First-principles data

* Mo3Zn [Pm-3n], neutral Mo vacancy, 32-atom cell, Mo-rich: r2SCAN meta-GGA formation energy 3.01 eV
* tetragonal YRhAl5 [P4/mmm, no. 123], neutral antisite yttrium on the aluminum sublattice (11-fold site), relative to the pure elements, supercell of 56 atoms: PET-OMat-S (machine-learned potential) formation energy 1.16 eV